Computed values

* silver cadmium iron telluride AgCd2FeTe4 [I-42m]: r²SCAN+rVV10 formation energy ΔE_cp relative to the most competing phases 63 meV per atom